RPBE run on (10-12) LaNiP surface (P6_3/mmc) finished: DFT-RPBE adsorption energy E_ads of C = 2.97 eV
RPBE run on (10-11) EuPdCu4 surface (P-6m2) finished: DFT-RPBE adsorption energy E_ads of C = 3.13 eV
RPBE run on RhPtGe2 (Pmn21), (101) surface finished: DFT-RPBE adsorption energy E_ads of C = 3.53 eV, CH3 adsorption energy (RPBE) = 0.28 eV, RPBE adsorption energy difference ΔE_C − ΔE_CH3 = 3.25 eV
RPBE run on (001) TbCo2P2 surface (I4/mmm) finished: DFT-RPBE adsorption energy E_ads of C = 2.15 eV, CH3 adsorption energy (RPBE) = 0.39 eV, RPBE adsorption energy difference ΔE_C − ΔE_CH3 = 1.75 eV
RPBE run on (001) ThCr2Si2-type PrCo2P2 surface finished: DFT-RPBE adsorption energy E_ads of C = 3.23 eV
RPBE run on (001) PrNiBC surface (P4/nmm) finished: DFT-RPBE adsorption energy E_ads of C = 1.58 eV, DFT-RPBE adsorption energy E_ads of O = -0.52 eV, ΔE_C* − ΔE_O* (RPBE) = 2.10 eV
RPBE run on (112) LaRhP surface (I4_1md) finished: DFT-RPBE adsorption energy E_ads of C = 2.80 eV, CH3 adsorption energy (RPBE) = 0.56 eV, RPBE adsorption energy difference ΔE_C − ΔE_CH3 = 2.24 eV
RPBE run on (010) nickel monoboride surface (Cmcm) finished: DFT-RPBE adsorption energy E_ads of C = 3.01 eV, DFT-RPBE adsorption energy E_ads of O = -0.15 eV, ΔE_C* − ΔE_O* (RPBE) = 3.16 eV
RPBE run on (112) ThRhP surface (I4_1md) finished: DFT-RPBE adsorption energy E_ads of C = 2.50 eV
RPBE run on ThPd3 (Pm-3m), (111) surface finished: DFT-RPBE adsorption energy E_ads of C = 3.69 eV, DFT-RPBE adsorption energy E_ads of O = -0.40 eV, ΔE_C* − ΔE_O* (RPBE) = 4.09 eV
RPBE run on (110) B2 PdBe surface (Pm-3m) finished: DFT-RPBE adsorption energy E_ads of C = 2.68 eV, DFT-RPBE adsorption energy E_ads of O = -1.10 eV, ΔE_C* − ΔE_O* (RPBE) = 3.78 eV
RPBE run on (11-20) TbMgRh surface (P-62m) finished: DFT-RPBE adsorption energy E_ads of C = 2.22 eV
RPBE run on (111) IrCu7 surface (Fm-3m) finished: DFT-RPBE adsorption energy E_ads of C = 2.48 eV
RPBE run on (001) NiRhBi6 surface (C2/m) finished: DFT-RPBE adsorption energy E_ads of C = 4.15 eV, CH3 adsorption energy (RPBE) = 1.17 eV, RPBE adsorption energy difference ΔE_C − ΔE_CH3 = 2.98 eV
RPBE run on (103) ThCr2Si2-type PrNi2As2 surface finished: DFT-RPBE adsorption energy E_ads of C = 3.13 eV, CH3 adsorption energy (RPBE) = 1.11 eV, RPBE adsorption energy difference ΔE_C − ΔE_CH3 = 2.01 eV
RPBE run on (001) CoCuGe surface (P4/nmm) finished: DFT-RPBE adsorption energy E_ads of C = 4.01 eV, CH3 adsorption energy (RPBE) = 1.01 eV, RPBE adsorption energy difference ΔE_C − ΔE_CH3 = 2.99 eV
RPBE run on (001) Re10Ga11Si9 surface (P1) finished: DFT-RPBE adsorption energy E_ads of C = 2.22 eV, DFT-RPBE adsorption energy E_ads of O = -0.21 eV, ΔE_C* − ΔE_O* (RPBE) = 2.42 eV
RPBE run on LaCuSn (P63/mmc), (10-12) surface finished: DFT-RPBE adsorption energy E_ads of C = 2.34 eV
RPBE run on (112) Pt5InP surface (P4/mmm) finished: DFT-RPBE adsorption energy E_ads of C = 2.29 eV
RPBE run on (111) TmNi4Au surface (F-43m) finished: DFT-RPBE adsorption energy E_ads of C = 1.87 eV, DFT-RPBE adsorption energy E_ads of O = -0.59 eV, ΔE_C* − ΔE_O* (RPBE) = 2.47 eV
RPBE run on (112) TbZrNi2Sb2 surface (P-4m2) finished: DFT-RPBE adsorption energy E_ads of C = 2.41 eV
RPBE run on (103) TmNi2P2 surface (I4/mmm) finished: DFT-RPBE adsorption energy E_ads of C = 3.20 eV, CH3 adsorption energy (RPBE) = 1.04 eV, RPBE adsorption energy difference ΔE_C − ΔE_CH3 = 2.16 eV
RPBE run on (100) ThCuAu2 surface (Pmmn) finished: DFT-RPBE adsorption energy E_ads of C = 2.41 eV, CO adsorption energy (RPBE) = -1.13 eV, RPBE adsorption energy difference ΔE_C − ΔE_CO = 3.54 eV
RPBE run on (001) EuNi2Si2 surface (I4/mmm) finished: DFT-RPBE adsorption energy E_ads of C = 2.65 eV, DFT-RPBE adsorption energy E_ads of O = -1.71 eV, ΔE_C* − ΔE_O* (RPBE) = 4.36 eV
RPBE run on (111) HfPd3 surface (Pm-3m) finished: DFT-RPBE adsorption energy E_ads of C = 3.82 eV, DFT-RPBE adsorption energy E_ads of O = -0.19 eV, ΔE_C* − ΔE_O* (RPBE) = 4.02 eV
RPBE run on (100) MgIrGa surface (Pnma) finished: DFT-RPBE adsorption energy E_ads of C = 2.58 eV, DFT-RPBE adsorption energy E_ads of O = 0.37 eV, ΔE_C* − ΔE_O* (RPBE) = 2.21 eV
RPBE run on Pd3In5 (R-3m), (10-14) surface finished: DFT-RPBE adsorption energy E_ads of C = 4.44 eV, CH3 adsorption energy (RPBE) = 1.00 eV, RPBE adsorption energy difference ΔE_C − ΔE_CH3 = 3.44 eV
RPBE run on (112) Pd5SbP surface (P4/mmm) finished: DFT-RPBE adsorption energy E_ads of C = 3.51 eV, CH3 adsorption energy (RPBE) = 1.10 eV, RPBE adsorption energy difference ΔE_C − ΔE_CH3 = 2.40 eV
RPBE run on ErPdGa2 (Cmcm), (010) surface finished: DFT-RPBE adsorption energy E_ads of C = 2.30 eV
RPBE run on (10-11) ScNiP surface (P-6m2) finished: DFT-RPBE adsorption energy E_ads of C = 1.92 eV
RPBE run on (131) IrCu4Zn surface (Cmmm) finished: DFT-RPBE adsorption energy E_ads of C = 2.37 eV
RPBE run on ErNiSb2 (P4/nmm), (001) surface finished: DFT-RPBE adsorption energy E_ads of C = 3.47 eV, CH3 adsorption energy (RPBE) = 0.78 eV